C40 NbGe$_2$, (11$\bar{2}$0) surface by r²SCAN => surface formation energy 1.6 J/m²
orthorhombic Zr$_3$GaN in Cmcm, #63, (010) surface by r²SCAN => surface formation energy 2.2 J/m²
tetragonal La$_2$MgSb$_4$ in P$\bar{4}$m2, #115, (112) surface by r2SCAN+rVV10 => surface formation energy 0.8 J/m²
rhombohedral NdSb$_3$Te$_6$ in R$\bar{3}$m, #166, (0001) surface by r2SCAN+rVV10 => surface formation energy 0.1 J/m²
hexagonal Sr$_3$Ta$_6$Si$_4$O$_{26}$ in P$\bar{6}$2m, #189, (10$\bar{1}$0) surface by r²SCAN => surface formation energy 1.2 J/m²
rhombohedral Bi$_2$SiSe$_4$ in R3m, #160, (10$\bar{1}$4) surface by r2SCAN+rVV10 (remark: may be polar) => surface formation energy 0.4 J/m²
rhombohedral Tm$_2$Zn$_{17}$ in R$\bar{3}$m, #166, (10$\bar{1}$1) surface by r²SCAN => surface formation energy 1.3 J/m²
Ca3CdTe4 in P-43m, (210) surface by r2SCAN+rVV10 => surface formation energy 0.5 J/m²
Sc3Cu2Ga in P-3m1, (0001) surface by r²SCAN => surface formation energy 1.4 J/m²
orthorhombic Ag$_2$PbSeS$_2$ in Cmc2$_1$, #36, (100) surface by r2SCAN+rVV10 => surface formation energy 0.3 J/m²
Sc3TiO6 in R-3, (21-34) surface by r²SCAN => surface formation energy 1.4 J/m²
monoclinic Sc$_5$Al$_3$ in C2/m, #12, (201) surface by r²SCAN => surface formation energy 1.4 J/m²
triclinic CaBr$_4$ in P$\bar{1}$, #2, (100) surface by r²SCAN => surface formation energy 0.1 J/m²
monoclinic LaAu$_2$Al$_3$ in C2/m, #12, (11$\bar{3}$) surface by r²SCAN => surface formation energy 1.1 J/m²
fluorite-type PtGa$_2$ in Fm$\bar{3}$m, #225, (111) surface by r²SCAN => surface formation energy 1.0 J/m²
cristobalite-like GeSe$_2$ in I$\bar{4}$2d, #122, (110) surface by r2SCAN+rVV10 => surface formation energy 0.5 J/m²
monoclinic Sc$_2$GeTe$_4$ in C2/m, #12, (100) surface by r²SCAN => surface formation energy 0.1 J/m²
La2MgO4 in Cmce, (010) surface by r²SCAN => surface formation energy 1.1 J/m²
monoclinic Nb$_2$O$_2$(Se$_2$O$_5$)(SeO$_3$)$_2$ in Pc, #7, (010) surface by r2SCAN+rVV10 => surface formation energy 0.8 J/m²
zinc blende BeO, (110) surface by r²SCAN => surface formation energy 1.7 J/m²
tetragonal Sr$_2$Nb$_5$O$_9$ in P4/mmm, #123, (201) surface by PBEsol => surface formation energy 1.4 J/m²
cubic La$_{12}$Ni$_6$Pb in Im$\bar{3}$, #204, (110) surface, NM calculation by r²SCAN (remark: perhaps lowered by a distortion) => surface formation energy 0.8 J/m²
monoclinic In$_3$Se$_2$S$_2$ in C2/m, #12, (40$\bar{1}$) surface by r2SCAN+rVV10 => surface formation energy 0.4 J/m²
rhombohedral Sc$_3$Zr$_2$N$_4$ in R$\bar{3}$m, #166, (10$\bar{1}$7) surface by r²SCAN => surface formation energy 1.6 J/m²
orthorhombic CdSiN$_2$ in Pna2$_1$, #33, (110) surface by r²SCAN => surface formation energy 1.8 J/m²
trirutile-type NiTa$_2$O$_6$, (111) surface by r2SCAN+U => surface formation energy 1.4 J/m²
α'-Sr$_2$SiO$_4$, (001) surface by r²SCAN => surface formation energy 0.8 J/m²
HfZrO in P21/c, (102) surface by r²SCAN => surface formation energy 2.0 J/m²
monoclinic CuAlTeS in Cc, #9, (010) surface by r²SCAN => surface formation energy 0.4 J/m²
monoclinic MgZn$_2$Se$_3$ in Cc, #9, (010) surface by r²SCAN => surface formation energy 0.5 J/m²
orthorhombic ordered Ta0.5Nb0.5CuAl(101) slab in No. 38 by r²SCAN => surface formation energy 2.4 J/m²
triclinic CaH$_4$P$_2$O$_8$ in P$\bar{1}$, #2, (1$\bar{1}$0) surface by r2SCAN+rVV10 => surface formation energy 0.6 J/m²